Computed values

When rhombohedral LiMn2AsO6 (#146) (element: Li) is calculated with r²SCAN, the E_hull after complete Li extraction is 78 meV per atom.
We ran r2SCAN+U on rhombohedral Li4Fe3F12 (#148) (element: Li) and found that its E_hull after complete Li extraction is 66 meV per atom.
When triclinic Li2Co2(PO4)(P2O7) (#1) (element: Li) is calculated with r2SCAN+U, the E_hull after complete Li extraction is 94 meV per atom.
We ran r2SCAN+U on LiCrSiO4 (Imma) (element: Li) and found that its E_hull after complete Li extraction is 305 meV per atom.